First-principles data

InGaZnO4 with an amorphous structure, O atom (bonded to 2 In and 1 Ga; 3.77 Å from the defect) (the lower in shift of 2 such) at interstitial H (charge +1; as a hydroxyl; nearest metals Ga at 2.3 Å, In at 2.7 Å, In at 2.8 Å, Ga at 2.8 Å and In at 3.0 Å) by r2SCAN (remark: not checked against measurements; a learned potential made the glass; without the cell's charged background, about 0.2 eV higher per unit of positive charge; with the core hole its sign may differ) => initial-state ΔBE(O 1s) vs. the O mean in the defect-free film -0.23 eV, change in the atom's initial-state O 1s binding energy on introducing the defect 0.15 eV